Computed values

formula; symmetry; system; theory; net spin magnetic moment per cell [μB]
TiS3; No. 11; Co replacing Ti, 12.5% Co substitution; HSE06; 1